DFT results

NiCu3Br8 [C2/m, No. 12] was studied in r2SCAN+U+rVV10 shifted to the HSE06 gap, where its static refractive index n(0) equals 2.36, its clamped-ion dielectric permittivity ε(∞) equals 5.55, its real part of the complex refractive index at 589 nm equals 3.17, its optical anisotropy Δn in the long-wavelength limit equals 0.645, its refractive-index anisotropy at 589 nm equals 1.667 and its direct absorption onset at α = 1 μm⁻¹ equals 1.80 eV.
Cs2HgB9Se9 [P-1] was studied in r2SCAN shifted to the HSE06 gap, where its static refractive index n(0) equals 2.10, its clamped-ion dielectric permittivity ε(∞) equals 4.39, its real part of the complex refractive index at 589 nm equals 2.20, its optical anisotropy Δn in the long-wavelength limit equals 0.176, its refractive-index anisotropy at 589 nm equals 0.224 and its Abbe coefficient equals 12.
NbCs2I5Br [I4mm, No. 107] was studied in r2SCAN+rVV10 shifted to the HSE06 gap, where its static refractive index n(0) equals 2.16, its clamped-ion dielectric permittivity ε(∞) equals 4.66, its real part of the complex refractive index at 589 nm equals 2.48, its optical anisotropy Δn in the long-wavelength limit equals 0.093, its refractive-index anisotropy at 589 nm equals 0.379 and its direct absorption onset at α = 1 μm⁻¹ equals 2.08 eV.
Within r2SCAN shifted to the HSE06 gap, MoLaN3 [Pm, No. 6] is found to have a static refractive index n(0) of 3.23, a clamped-ion dielectric permittivity ε(∞) of 10.5, a real part of the complex refractive index at 589 nm of 3.78, an optical anisotropy Δn in the long-wavelength limit of 0.439, a refractive-index anisotropy at 589 nm of 0.945 and a direct absorption onset at α = 1 μm⁻¹ of 1.92 eV.
Within r2SCAN shifted to the HSE06 gap, Li2MnSnS4 [Pna21] is found to have a static refractive index n(0) of 2.15, a clamped-ion dielectric permittivity ε(∞) of 4.61, a real part of the complex refractive index at 589 nm of 2.24, an optical anisotropy Δn in the long-wavelength limit of 0.027, a refractive-index anisotropy at 589 nm of 0.039 and an Abbe coefficient of 15.
Within r2SCAN+rVV10 shifted to the HSE06 gap, DyTbI6 [C2, No. 5] is found to have a static refractive index n(0) of 2.09, a clamped-ion dielectric permittivity ε(∞) of 4.37, a real part of the complex refractive index at 589 nm of 2.18, an optical anisotropy Δn in the long-wavelength limit of 0.034, a refractive-index anisotropy at 589 nm of 0.046 and an Abbe coefficient of 15.
Within r2SCAN+rVV10 shifted to the HSE06 gap, Sc2Na3SbTe6 [C2/m, No. 12] is found to have a static refractive index n(0) of 3.05, a clamped-ion dielectric permittivity ε(∞) of 9.32, a real part of the complex refractive index at 589 nm of 3.97, an optical anisotropy Δn in the long-wavelength limit of 0.385, a refractive-index anisotropy at 589 nm of 1.136 and a direct absorption onset at α = 1 μm⁻¹ of 2.23 eV.
MnKCs2F6 [I4/mmm, No. 139] was studied in r2SCAN+U shifted to the HSE06 gap, where its static refractive index n(0) equals 1.51, its clamped-ion dielectric permittivity ε(∞) equals 2.28, its real part of the complex refractive index at 589 nm equals 1.52, its optical anisotropy Δn in the long-wavelength limit equals 0.042, its refractive-index anisotropy at 589 nm equals 0.045 and its Abbe coefficient equals 71.
Pu3ScRb2O12 [C2, No. 5] was studied in r2SCAN shifted to the HSE06 gap, where its static refractive index n(0) equals 2.15, its clamped-ion dielectric permittivity ε(∞) equals 4.62, its real part of the complex refractive index at 589 nm equals 2.39, its optical anisotropy Δn in the long-wavelength limit equals 0.185, its refractive-index anisotropy at 589 nm equals 0.482 and its direct absorption onset at α = 1 μm⁻¹ equals 2.38 eV.
WBi6O12 [R-3, No. 148] was studied in r2SCAN shifted to the HSE06 gap, where its static refractive index n(0) equals 2.40, its clamped-ion dielectric permittivity ε(∞) equals 5.78, its real part of the complex refractive index at 589 nm equals 2.52, its optical anisotropy Δn in the long-wavelength limit equals 0.025, its refractive-index anisotropy at 589 nm equals 0.043 and its Abbe coefficient equals 15.
ReCs2Br6 [Fm-3m, No. 225] was studied in r2SCAN+rVV10 shifted to the HSE06 gap, where its static refractive index n(0) equals 1.97, its clamped-ion dielectric permittivity ε(∞) equals 3.87, its real part of the complex refractive index at 589 nm equals 2.05, its Abbe coefficient equals 13, its direct absorption onset at α = 1 μm⁻¹ equals 3.07 eV and its computed absorption onset relative to the band gap equals 0.35 eV.
Within r2SCAN shifted to the HSE06 gap, potassium gallium hydride (KGaH4) [Pnma, No. 62] is found to have a static refractive index n(0) of 1.65, a clamped-ion dielectric permittivity ε(∞) of 2.73, a real part of the complex refractive index at 589 nm of 1.68, an optical anisotropy Δn in the long-wavelength limit of 0.005, a refractive-index anisotropy at 589 nm of 0.006 and an Abbe coefficient of 31.
UK5Br8 [I-4, No. 82] was studied in r2SCAN+U shifted to the HSE06 gap, where its static refractive index n(0) equals 1.74, its clamped-ion dielectric permittivity ε(∞) equals 3.04, its real part of the complex refractive index at 589 nm equals 1.77, its optical anisotropy Δn in the long-wavelength limit equals 0.007, its refractive-index anisotropy at 589 nm equals 0.010 and its Abbe coefficient equals 32.
Within r2SCAN shifted to the HSE06 gap, Ba4B11O20F [Cmc21, No. 36] is found to have a static refractive index n(0) of 1.63, a clamped-ion dielectric permittivity ε(∞) of 2.64, a real part of the complex refractive index at 589 nm of 1.64, an optical anisotropy Δn in the long-wavelength limit of 0.014, a refractive-index anisotropy at 589 nm of 0.015 and an Abbe coefficient of 76.
Mg3P2 [R-3c] was studied in r2SCAN shifted to the HSE06 gap, where its static refractive index n(0) equals 2.73, its clamped-ion dielectric permittivity ε(∞) equals 7.43, its real part of the complex refractive index at 589 nm equals 3.02, its optical anisotropy Δn in the long-wavelength limit equals 0.021, its refractive-index anisotropy at 589 nm equals 0.042 and its direct absorption onset at α = 1 μm⁻¹ equals 2.54 eV.
Within r2SCAN shifted to the HSE06 gap, Pb2Al2Si2O9 [Pbcn] is found to have a static refractive index n(0) of 1.93, a clamped-ion dielectric permittivity ε(∞) of 3.71, a real part of the complex refractive index at 589 nm of 1.97, an optical anisotropy Δn in the long-wavelength limit of 0.003, a refractive-index anisotropy at 589 nm of 0.006 and an Abbe coefficient of 33.